Computed values

Calculations on a Pb-on-Fe substitution (Pb_{Fe}) (6-fold site) in Fe₂BiTiO₆ (R3) (1 in every 8 substituted) with DFT (PBEsol) (remark: not the ground state; doubtful) yield an energy of substitution of -0.08 eV.